DFT results

With r²SCAN, we obtain for Te incorporated on the Bi sublattice (TeBi) in cubic CuZnBi in F-43m (dopant: Te, 12.5%) a density of states within about 0.4 eV of the Fermi level of 0.287 states/eV per atom.